Calculated properties

Compound; Symmetry; System; Theory; Exfoliation energy per unit area (HSE06+TS-vdW) [meV Å⁻²]
BeTe2O3F4; Pmn21; scheme: MBD-FI, parts: layers; HSE06+TS (on r²SCAN+D3's structures); 59.7
rhombohedral bismuth telluride; R-3m; scheme: MBD-FI, parts: layers; HSE06+TS (on r²SCAN+rVV10's structures); 16.6